Computed values

Ti₂InN₃ (P3̄m1, trigonal), N-site C (C_{N}) (next to 3 In and 3 Ti), 1 in 12 by GGA-PBE → density of states within about 0.4 eV of the Fermi energy 0.281 states/eV per atom
HfTiN₂ (P4/mmm, tetragonal), (110) facet, 8.7 Å film by GGA-PBE → density of states within about 0.2 eV of the Fermi energy 0.439 states/eV per atom
PbSiGe2 (R3m), (11-20) surface, 6.2 Å film by PBE+D3(BJ) → E_vac − E_F 4.6 eV
PbCl2-type BaCl₂, (001) facet, 18.7 Å film by rev-vdW-DF2 → electron affinity 1.9 eV